Calculated properties

YAl3N4 (Cm), Au on Y's site, an ordered alloy
functional: DD-RSH-CAM
distance from the Au atom to its nearest neighbour, N (charge -2): 2.09 Å
displacement of the Au atom from the lattice site (charge -2): 0.52 Å

Al₇BN₈ (Cm, No. 8), gold atom occupying a boron lattice site, alloy with an ordered atomic arrangement
functional: r2SCAN
remark: this charge state isn't settled
distance from the Au atom to its nearest neighbour, N (charge +1): 2.11 Å
displacement of the Au atom from the lattice site (charge +1): 0.33 Å
distance from the Au atom to its nearest neighbour, N (charge 0): 2.10 Å
displacement of the Au atom from the lattice site (charge 0): 0.27 Å